DFT results

Mg6Ti3O5N4 in P-3m1; r2SCAN, for the best-conducting or the mean polarisation; energy of the lowest plasmon for the best-conducting or the mean polarisation 1.73 eV
K3Mo2O7 in I4/mmm, tetragonal; r2SCAN+rVV10, for the best-conducting or the mean polarisation; energy of the lowest plasmon for the best-conducting or the mean polarisation 1.50 eV